Calculated properties

| Crystal | Space group | System | Method | Remark | Result |
|---|---|---|---|---|---|
| gallium(III) arsenide | - | gallium monovacancy neighboring tin replacing gallium ($\mathrm{V_{Ga}}$–$\mathrm{Sn_{Ga}}$), N↑ − N↓ equivalent to 1 μB at q = -1 and 0 μB at q = -2 | DFT-r2SCAN | depends on the cell's size; this method missed its lab check | transition level above valence band (-1/-2) 0.37 eV; transition level below conduction band (-1/-2) 0.59 eV |
| wurtzite GaN | P63mc | Ge on Ga's site next to a vacancy of Ga, net spin 1 μB at charge -1 and 0 μB at charge -2 | DFT-r2SCAN | this method missed its lab check | transition level above valence band (-1/-2) 1.42 eV; transition level below conduction band (-1/-2) 0.94 eV |
| hydroxylated α-cristobalite SiO$_{2}$(101) (single silanols, 4.9 OH/nm²) | - | band of the antisymmetric Ti-Cl stretch of Cl bonded to Ti (mixed with the bend of OH bonded to Hf and Ti; skeletal bend at Ti bonded to three Cl and two O; the lower in wavenumber of 2 such; one mode per cell) at the reacting site after the step Hf-O-H* + TiCl4 → Hf-O-TiCl3* + HCl (earlier: HfCl4 binds at O-H and loses Cl as HCl, then H2O replaces the grafted group's Cl with OH, releasing HCl (three times)), cell area 1.6 nm² | r²SCAN+rVV10 | such values missed their lab check in r2SCAN+rVV10; the product may have lower forms | harmonic wavenumber 463 cm-1 |
| C | Fd-3m | N on C's site next to Sn on C's site, charge 0, spin 1/2, about Cs symmetry, nucleus: C with 3 C at 1.49 to 1.50 Å, with the most spin | DD-PBE0 on HSE06 geometries | - | isotropic ¹³C hyperfine coupling a 162 MHz; axial ¹³C hyperfine coupling b (A∥ = a + 2b) 65.0 MHz; net spin on the atom (in its Voronoi cell) 0.546 electrons |
| rhombohedral bismuth(III) telluride | - | phosphorus replacing tellurium ($\mathrm{P_{Te}}$), using pure-element chemical potentials, for the 6c site with 3 Bi and 2 Te contacts averaging 3.36 Å | rev-vdW-DF2 with HSE06 band edges | not checked against measurements | formation energy with Fermi level in mid gap 1.01 eV; most stable charge with Fermi level in mid gap -1 e |
| polar orthorhombic Hf$_{0.25}$Zr$_{0.75}$O$_{2}$ (space group 29) with a cation-site Ge fraction of 3.12% | - | zero stress, single Zr$_{24}$Hf$_{7}$GeO$_{64}$ SQS cell, homogeneous polarization switching with polar and spacer layers interchanged | r²SCAN+rVV10 | not checked against measurements; another path to the same state is lower | switching barrier 81.1 meV per formula unit |
| TiTaN$_{2}$ | I4$_{1}$/amd | vacancy-assisted antimony migration, ordered-alloy cell, substitutional defect at N as a complex with a N monovacancy | optB86b-vdW on r²SCAN geometries | not checked against measurements | solute-vacancy binding energy (positive if they attract) 0.98 eV |
| third intermediate in the aqueous cleavage of the Si-O bond of SiF3-OAl(OH)2(H2O) (a cluster model of a silicate of Al) by HF | - | 3 further explicit waters, etchant at 1 mol/L, associative path; at this point: adduct | B3LYP-D4/C-PCM | - | Si-O distance (bond to the leaving group) 1.801 Å |
| dinickel silicide | Pnma | interstitial boron diffusion | r²SCAN+rVV10 on rescaled r²SCAN geometries | not checked against measurements; reaching this path from the most stable site may cost more | migration barrier for diffusion in three dimensions (without zero-point energy) 1.03 eV; migration barrier for diffusion in three dimensions (with zero-point energy from r2SCAN) 1.00 eV |
| calcium difluoride | Fm-3m | calcium monovacancy ($\mathrm{V_{Ca}}$), N↑ − N↓ equivalent to 1 μB at q = -1 and 0 μB at q = -2 | DFT-HSE06 | one vibration describes it poorly; such values missed their lab check | Huang Rhys factor (charge -1, from the geometry of charge -2) 30; effective phonon energy (charge -1, along the -1/-2 configuration coordinate) 43 meV; Huang Rhys factor (charge -2, from the geometry of charge -1) 110; effective phonon energy (charge -2, along the -1/-2 configuration coordinate) 32 meV; emission width at 0 K (electron capture at charge -1) 0.98 eV |
| aluminium nitride | - | aluminum monovacancy neighboring scandium replacing aluminum ($\mathrm{V_{Al}}$–$\mathrm{Sc_{Al}}$), total spin moment of 2 μB in the +1 charge state and 3 μB in the 0 charge state, with a metastable structure in the 0 charge state | DD-r²SCAN + one-dimensional multiphonon theory with HSE06 coupling | the spin is unsure; may be a broken-symmetry spin state; the pair isn't bound at some charges; the carrier changes its orbital on the way; such values missed their lab check badly, and real capture can be far faster | direct multiphonon capture cross-section at 300 K (hole capture at charge 0) 1.7e-17 cm² |
| a-InGaZnO (In:Ga:Zn = 2:1:3) | - | O atom (bonded to 1 Ga and 3 Zn; 3.88 Å from the defect) at interstitial H (charge -1; as a hydroxyl; nearest metals Zn at 2.4 Å, Zn at 2.5 Å, Ga at 2.5 Å, In at 2.8 Å and Ga at 3.0 Å) | HSE06 on r²SCAN geometries | such values missed their lab check; a learned potential made the glass; metals trap two of the electrons, and in HSE06 such forms are almost never as stable as charge +1; includes a lasting rearrangement of the glass | quadrupole coupling C_Q of ¹⁷O -2.06 MHz |
| bare Pt(111) surface | - | Cl atom (in Cl3Si; bonded to Si; one of 2 alike) of reacted SiHCl3 (split into Cl3Si (on Pt) and H (on Pt)), adsorption density 0.94 nm⁻² | r²SCAN ΔSCF on r²SCAN+rVV10 geometries | its lab check passed, but had no case like this; other products may be lower | core-level Cl 2p3/2 binding energy (from the Fermi level, calibrated to one measured line) 198.80 eV |
| GaN:Hg (P63mc, [Hg] = 2.7×10²¹ cm⁻³, 6.25% of Ga sites) | - | neutral dopants in a periodic supercell, lattice constants fixed at the undoped r2SCAN values, 3m site symmetry | DFT-r2SCAN | not checked against measurements | mean nearest-neighbor distance of Hg 2.182 Å; shortest nearest-neighbor distance of Hg 2.150 Å; longest nearest-neighbor distance of Hg 2.193 Å; displacement of Hg from the lattice site 0.12 Å; magnetic moment per dopant 1 μB; mean nearest-neighbor distance of the replaced atom in the undoped host 1.948 Å |
| titanium at the coincidence-lattice interface between the (111) face of Rh and the (001) face of TiN | - | 1 solute per 1.00 nm², 16:11 surface unit cell match, twist angle 4.3°, TiN strain 2.4% and -0.8% | DFT-PBEsol | the same calculation in r2SCAN missed its lab check; an idealized interface, with no sites tried inside the TiN | Rice-Wang change in the work of separation per solute atom (negative if embrittling) (solute on the Rh fracture surface) -0.17 eV |
| adsorbed SiCl$_{3}$ on Si-terminated Mo$_{3}$Si(110) carrying 4.4 pre-adsorbed Cl per nm² | - | surface cell area 1.35 nm² | RPBE//rev-vdW-DF2 | the same calculation in rev-vdW-DF2 missed its lab check on clean surfaces | formation energy (against HCl(g), SiH4(g) and H2(g)) -2.46 eV; change in adsorption energy from the clean surface (positive if weaker) 0.11 eV |
| N$_{2}$ on a fluorinated rutile TiO$_{2}$(110) slab with 5.2 terminal and 5.2 bridging F per square nanometre | - | adsorbed without dissociation, 0.87/nm² | r²SCAN+rVV10 | the surface is metastable, as it has a lower form | deformation energy of the surface 0.00 eV; deformation energy of the adsorbate 0.00 eV; interaction energy of the deformed adsorbate and surface -0.12 eV; nonlocal dispersion term of the adsorption energy -0.08 eV; zero-point energy change on adsorption 0.01 eV; highest harmonic wavenumber of the adsorbate 2430 cm-1 |
| cubic aluminium phosphide | - | lead replacing aluminum ($\mathrm{Pb_{Al}}$) | DFT-HSE06 | this method missed its lab check on levels | zero phonon line (hole capture at charge 0) 1.95 eV; relaxation energy (hole capture at charge 0) 0.31 eV; mean phonon energy (hole capture at charge 0) 43 meV; lower bound on the Huang Rhys factor (hole capture at charge 0) 7.2; classical barrier to nonradiative capture (hole capture at charge 0) 2.18 eV; emission peak if radiative (hole capture at charge 0) 1.64 eV |
| substitutional aluminum (Al_Ga) with additional fluorine near the a-HfO$_{2}$/a-InGaZnO$_{4}$ heterointerface | - | a-InGaZnO$_{4}$ side of interface 1, d = 1.0 Å | DFT-r2SCAN | one site in one model; the glass itself may hold the carrier; the passivant doesn't stay bonded at the defect; includes a wider rearrangement of the stack; involves a charge at which the stack's own anions bond to each other; the same calculation in HSE06 missed its lab check | transition level above valence band of amorphous InGaZnO4 (+1/-1) 1.09 eV |
| Al(N(CH3)2)3 adsorbed on Al/Ni-terminated NiAl(110) precovered with 2.4 dmap per nm² | - | 1.64 nm² cell, dmap: 1-dimethylamino-2-propoxide | r²SCAN+rVV10//rev-vdW-DF2 | the same calculation in rev-vdW-DF2 missed its lab check on clean surfaces; the surface itself rearranges; the layer rearranges into a higher form than its reference, and a lower one may exist; the layer has a lower arrangement that the search missed | adsorption energy (negative if bound) -0.77 eV; change in adsorption energy from the clean surface (positive if weaker) 1.99 eV |
| hexagonal lanthanum(III) oxide | P-3m1 | hafnium replacing lanthanum neighboring hafnium replacing lanthanum ($\mathrm{Hf_{La}}$–$\mathrm{Hf_{La}}$), charge -1, spin 1/2, about C1 symmetry, nucleus: La with 7 O at 2.37 to 3.10 Å, with the most spin | PBEsol on HSE06 geometries | this charge is never the stable one; the cell is far too small for this state; the isotropic part lacks core polarization | isotropic ¹³⁹La hyperfine coupling a 63.1 MHz; axial ¹³⁹La hyperfine coupling b (A∥ = a + 2b) 7.79 MHz |
| GaAlAs$_{2}$ (P-4m2) containing 1.4×10²¹ Si atoms/cm³ in place of 6.25% of the As atoms | - | neutral dopants arranged periodically in an ordered alloy, fixed undoped r2SCAN cell, without spin-orbit interaction | TASK on r²SCAN geometries | not checked against measurements | shift on doping of the lowest level into which the valence band edge splits -0.694 eV; spectral weight of the lowest level into which the valence band edge splits 8 %; shift on doping of the second-lowest level into which the valence band edge splits 0.206 eV; spectral weight of the second-lowest level into which the valence band edge splits 46 %; shift on doping of the third-lowest level into which the valence band edge splits 0.264 eV; spectral weight of the third-lowest level into which the valence band edge splits 45 % |
| CF$_{2}$CCHC(CF$_{2}$)OH(ads) → CF$_{2}$CCHC(CF$_{2}$)O(ads) + H(ads) on Al/Cu-terminated θ-CuAl$_{2}$(101) | - | - | rev-vdW-DF2 | this method missed its lab check | activation barrier from the adsorbed reactant 0.54 eV; energy of the transition state relative to the gas-phase reactant -1.76 eV |
| Ru(0001), with a quarter layer of O in hcp hollows (2×2) | - | Si atom (in C8H20N2Si; bonded to 2 N, and to O and Ru of the surface) of reacted SiH2(NHtBu)2 (split into C8H20N2Si (on O and Ru) and 2 × H (on Ru)), coverage 0.57 per nm² | r²SCAN+rVV10 | other products may be lower | shortest bond length Si-N 1.71 Å; longest bond length Si-N 1.81 Å; bond length Si-O (to the surface) 1.63 Å; bond length Si-Ru (to the surface) 2.48 Å; height above the adsorbate-free surface's top heavy atom 1.0 Å |